Simulation summary

the aqueous oxidation of the Ga-As bond of Ga(OH)2(H2O)-AsH2 (a cluster model of GaAs) by H2O2 (2 further explicit waters, etchant at 1 mol/L, multistep oxidation) was studied in B3LYP-D4/C-PCM (remark: this method missed its lab check; B3LYP-D4 and ωB97M-V disagree, so the saddle may be misplaced; the metal has fewer neighbors than in many solids, so may react far more easily than its film; the metal may hold too few waters; ωB97M-V's barriers on metals are below measured ones), where its Gibbs free energy increase at 25 °C between the two points that define the ωB97M-V barrier equals 64.5 kJ/mol.
Within r2SCAN, H_i defect in amorphous Ga-Zn oxide, cation ratio Ga:Zn = 1:2 (number of atoms: 156, sample index: 5) (remark: a learned potential made the glass; not checked against measurements; the RPA puts such levels lower in energy) is found to have a conduction band minimum minus the (+1/-1) transition level from the lowest formation energy over sites in each charge state (only the hydride included for -1) of -0.36 eV and an E$_c$ − E(+1/-1), lowest-energy site for each charge state of -0.28 eV.
Within ωB97M-V//PBE0-D3(BJ), gaseous Ru(iPr-fmd)2 (iPr-fmd: N,N'-diisopropylformamidinato) is found to have an energy of the broken-symmetry singlet relative to the triplet of 31.6 kJ/mol.
Within ωB97M-V/C-PCM//B3LYP-D4, the reaction of the OH⁻ anion with GeH(SiH$_3$)F–SiH$_3$ (model compound for SiGe) that cleaves the Ge–Si linkage in water (3 extra explicit H2O, [etchant] = 1 M, associative pathway) (remark: this method missed its lab check) is found to have a Gibbs free energy of the reactant complex relative to the separated reactants at 25 °C of 41.1 kJ/mol, a relative free energy ΔG of the adduct IM1 at 25 °C (separated reactants taken as zero) of -15.5 kJ/mol, a free energy of intermediate 2, with the bond cleaved and a new group on the centre, relative to the isolated reactants at 25 °C of 77.4 kJ/mol, a relative Gibbs energy of the third transition state (hydrogen transfer, 25 °C, separated reactants = 0) of 84.2 kJ/mol and a relative Gibbs energy of the post-reaction complex (25 °C, separated reactants as zero) of -31.3 kJ/mol.
the (311) twin boundary in C11b WSi2 was studied in PBEsol (remark: not checked against measurements), where its grain boundary energy equals 2.163 J/m^2.
A C atom (bonded to 2 H, C and S) of intact adsorbed EtSH on structurally distorted (100)-oriented cubic TaN with a bare surface (θ = 0.65 nm⁻²) was studied in RPBE ΔSCF on r2SCAN+rVV10 geometries (remark: its lab check passed, but had no case like this; the thin slab distorts; the surface is metastable, as it has a lower form; the slab is probably too thin, so it may be 0.4 eV off), where its C 1s core-level binding energy (CLBE, Fermi-level reference, aligned to one measured peak) equals 286.19 eV.
Within PBE0-D4//rev-vdW-DF2, solid Hf(C6H10NO)2(NEt2)2 (C6H10NO has SMILES CN=C(C)C=C(C)[O-]) (molecular solid in C2/c, primitive cell of 2 formula units, assumed to pack like the corresponding zirconium compound) (remark: the same calculation in rev-vdW-DF2 missed its lab check on differences between like compounds) is found to have a sublimation energy at 0 K without ZPE of 111.3 kJ/mol, a latent heat of sublimation at 298 K, estimated by subtracting 2RT from the static energy of 106.3 kJ/mol and a D4 London dispersion contribution to the sublimation energy (no vibrations) of 129.7 kJ/mol.
Within r2SCAN+rVV10, a bilayer of α-In2Se3-type Ga2Se3 (fourfold side down) on α-In2Se3-type Ga2Se3 (fourfold side up) in AcBbA AbBcA stacking (site letters run upward through the stack, cations lowercase and anions uppercase) (remark: not checked against measurements) is found to have a total energy with respect to the AcBbA BcCaB configuration of 72.56 meV per unit cell and a perpendicular distance between facing atomic planes of neighbouring layers of 3.978 angstrom.
The reaction O-H* + Hf(NMe2)4 → O-Hf(NMe2)3* + HNMe2 (Hf(NMe2)4 = tetrakis(dimethylamido)hafnium) at a full inhibitor layer of hexafluoroacetylacetone (enol) (bound by Hhfac + OH* → C5HO2F6* + H2O; 2.5 per nm²) on amorphous HfO$_2$ with 6.7 OH/nm² (supercell area 1.19 nm², p$_{gas}$ = 10 Pa) was studied in transition-state theory on HSE06-D3(BJ)//r2SCAN+rVV10 (remark: not checked against measurements; a surface atom is drawn up, over an unknown barrier; an unconfirmed saddle; one patch of a glass that a learned potential made; with estimated vibrations), where its Arrhenius activation energy of the reaction from the adsorbed state at 250 °C equals 2.46 eV, its log10 of the rate constant from the adsorbed state in s⁻¹ at 250 °C equals -13.8, its log10(k_−1/s⁻¹) for the reverse step at 250 °C equals 9.7 and its log10 of the reaction probability per surface collision at 250 °C equals -28.3.
Within rev-vdW-DF2, adsorbed PO on Rh(211) (remark: this method missed its lab check) is found to have an energy of formation from H$_2$O(g), PH$_3$(g) and H$_2$(g) of -2.72 eV.
Within DD-PBE0 on HSE06 geometries, a defect pair of a single vacancy and an interstitial oxygen atom in Si (charge +1, spin 1/2, about C2v symmetry, nucleus: Si with 4 Si at 2.35 to 2.37 Å, 3.63 Å from the atom with the most spin, mean of 4 alike) (remark: the isotropic part lacks core polarization) is found to have an A$_{iso}$(²⁹Si) of -15.0 MHz and an anisotropic HF interaction constant b for ²⁹Si (defined by A∥ = a + 2b) of -1.86 MHz.
Within HSE06, a substitutional mercury impurity in Ge (overall spin moment 2 μB when the defect charge is 0, 1 μB when it is -1) (remark: the spin is unsure; less sure for a partly filled level; depends on the cell's size) is found to have a total mass-weighted distortion ΔQ (0/-1) of 1.28 amu^½ Å and a largest shift in atomic position between the relaxed 0 and -1 charge states of 0.04 angstrom.
Within HSE06-D3(BJ)//r2SCAN+rVV10, the reaction Y* + pyridine(g) → Y(py)* (py = pyridine) at a top Y atom (originally bonded to 8 F) on (010) YF$_3$ (in-plane supercell area: 1.66 nm2) (remark: not checked against measurements) is found to have a ligand-uptake reaction energy of -1.12 eV.
Within scalar-relativistic PBE0, a pair of neutral Ne and Te atoms in vacuum (lowest-energy state found, with respect to the isolated atoms) (remark: not checked against measurements) is found to have a V(r = 1.1 Å) of 55.35 eV, a V(r = 1.2 Å) of 34.95 eV, a V(r = 1.3 Å) of 22.45 eV, a V(r = 1.4 Å) of 14.70 eV, a V(r = 1.5 Å) of 9.847 eV and a V(r = 1.6 Å) of 6.772 eV.
the gas-phase ion-pair formation e⁻ + AlMe2(iBu) → AlMe2⁻ + iBu⁺ (rearranged) + e⁻ was studied in r2SCAN-D4//ωB97X-D3(BJ) (remark: not checked against measurements), where its thermochemical reaction threshold ΔE(0 K) equals 8.81 eV.
SiMe4 adsorbed on β-Si3N4(0001) with 6.0 NH2 and 6.0 NH per nm² (coverage 0.67 × 10¹⁴ cm⁻², molecular state) was studied in rev-vdW-DF2//r2SCAN+rVV10 (remark: not checked against measurements), where its E$_{slab}$+ads − E$_{slab}$ − E$_{ads}$,free equals -0.36 eV.
Within r2SCAN + SOC + Boltzmann transport with a constant mean free path, Ba$_3$Hg$_{10}$In in Immm (r2SCAN-relaxed structure, a < b < c) (remark: the same calculation in r2SCAN missed its lab check; a component's sign depends on the scattering that is assumed) is found to have an initial slope dρ_H/dB of the ordinary Hall resistivity for B ∥ a at 295 K (negative if electron-like) of 1.54 ×10⁻¹⁰ m³/C, a low-field Hall coefficient R$_0$ for H ∥ b at T = 295 K of 4.38 ×10⁻¹⁰ m³/C, a low-field ordinary R$_H$ (295 K, H ∥ c) of -0.227 ×10⁻¹⁰ m³/C and an ordinary R$_H$ at 295 K (low-field limit, directional average, negative if electron-like) of 1.90 ×10⁻¹⁰ m³/C.
the P21/c monoclinic phase of Hf$_{0.5}$Zr$_{0.5}$O$_2$ with Ga dopants on 3.12% of cation sites and Ta co-dopants on 3.12% (fully relaxed Hf$_{15}$Zr$_{15}$GaTaO$_{64}$ supercell, one special quasi-random structure) was studied in HSE06 on r2SCAN+rVV10 geometries (remark: not checked against measurements), where its ΔE vs. Pca2_1 equals -65.3 meV per formula unit.
Within ωB97M-V//ωB97X-D3(BJ), the gas-phase dissociation SO2I2⁺ (in loosely held pieces) → SOI2⁺ (rearranged) + O (remark: not checked against measurements) is found to have a fragmentation energy at 0 K of 5.38 eV.
Within rev-vdW-DF2//r2SCAN+rVV10, ZrCl4 adsorbed on dried amorphous SiO2, with strained, exposed Si and 1.4 free OH per nm² (coverage 0.69 per nm², intact) (remark: the same calculation in r2SCAN+rVV10 missed its lab check; one small patch, and a learned potential made the glass; the surface is metastable, as it has a lower form; at best metastable, as a reacted form is lower in r2SCAN+rVV10) is found to have an E$_{slab}$+ads − E$_{slab}$ − E$_{ads}$,free of -0.88 eV.
an O vacancy near the interface of amorphous Al2O3 on amorphous InGaZnO4 (3.9 Å into the amorphous InGaZnO4 from interface 2, at a site bonded to 3 Ga + 1 Zn, Fermi level at the VBM of amorphous InGaZnO4, against O2 molecules) was studied in HISS (remark: one site in one model; an unsure charge correction; not checked against measurements), where its formation energy of the defect with charge q = +1 equals 1.27 eV.
Within r2SCAN with half a core hole, an O atom (neighbours Ga at 1.84 Å (which has 4 O), In at 2.08 Å (5 O), In at 2.16 Å (6 O)) in amorphous In-Ga-Zn-O (In:Ga:Zn = 3:1:1) (quenched, defect-free, sample ID 4, 1 eV broadening applied, energy calibrant: measured ZnO peak) (remark: not checked against measurements; a learned potential made the glass) is found to have a cross section at the 1st of 3 maxima in the O K-edge NEXAFS spectrum of 0.96 Mb, a X-ray absorption cross-section σ at the 2nd of 3 O K-edge peaks of 0.96 Mb and an O K-edge XAS peak height (absolute cross section, 3rd of 3 peaks) of 0.77 Mb.
Within r2SCAN, an O atom (neighbours Ga at 1.93 Å (which has 4 O), In at 2.18 Å (5 O), In at 2.24 Å (6 O), In at 2.24 Å (5 O); 2.46 Å from the defect) at an O vacancy holding one H (charge +1; as H on metal; the missing O was bonded to 1 In, 2 Ga and 1 Zn; nearest metals Ga at 1.8 Å, In at 2.0 Å, Ga at 2.5 Å, Zn at 2.6 Å and Ga at 3.7 Å) in amorphous In-Ga-Zn-O (In:Ga:Zn = 1:2:1) (remark: not checked against measurements; a learned potential made the glass; without the cell's charged background, about 0.2 eV higher per unit of positive charge; with the core hole its sign may differ) is found to have an initial-state contribution to the O 1s binding energy shift from the average over O atoms in the defect-free film of 1.19 eV and an O 1s binding energy shift in the initial-state approximation, relative to the same atom without the defect of 0.43 eV.
gaseous Si(CH2tBu)Cl3⁻ (doublet, anion of: trichloro(neopentyl)silane) was studied in ωB97X-D3(BJ), where its central atom–ligand distance d(Si–C) equals 1.901 angstrom, its minimum center–ligand bond length r(Si–Cl) equals 2.124 angstrom, its maximum Si–Cl distance (central atom to ligand) equals 2.284 angstrom, its smallest C–Si–Cl bond angle equals 99 deg, its max. bond angle C-Si-Cl equals 101 deg and its smallest Cl–Si–Cl valence angle equals 95 deg.